Computed values

Compound & Space group & System & Method & Remark & Isotropic ¹³⁹La hyperfine coupling a [MHz] & Axial ¹³⁹La hyperfine coupling b (A∥ = a + 2b) [MHz] \\
\hline
hexagonal La2O3 & P-3m1 & F on O's site next to Ge on La's site, charge +1, spin 1/2, on the O site with 6 La at a mean 2.73 Å, about Cs symmetry, nucleus: La with 7 O at 2.34 to 2.69 Å, 3.47 Å from the atom with the most spin, mean of 2 alike & PBEsol on HSE06 geometries & this charge is never the stable one; the isotropic part lacks core polarization & 21.0 & 0.83 \\